1. La3Tc2O10 (C2/m): r2SCAN meta-GGA 5d orbital population per La atom (occupied states) 1.1, occupied La 5d band center relative to the valence band maximum -3.88 eV, 4f orbital population per La atom (occupied states) 0.2, occupied La 4f band center relative to the valence band maximum -2.78 eV, 4d orbital population per Tc atom (occupied states) 4.5, occupied Tc 4d band center relative to the valence band maximum -5.22 eV
2. Sr2Ir4GaSn3 (P-4m2): r2SCAN meta-GGA 5s orbital population per Sn atom (occupied states) 1.4, band center ε_5s − E_F of occupied Sn states -8.11 eV, 5p orbital population per Sn atom (occupied states) 2.8, band center ε_5p − E_F of occupied Sn states -3.53 eV